Calculated properties

| Formula | Space group | Theory | ρλ along the worst axis [×10⁻¹⁶ Ω m²] |
|---|---|---|---|
| Pt7Ca3Si4 | #12 | DFT-r2SCAN | 29.4 |
| V3SiB4 | #47 | DFT-r2SCAN | 24.6 |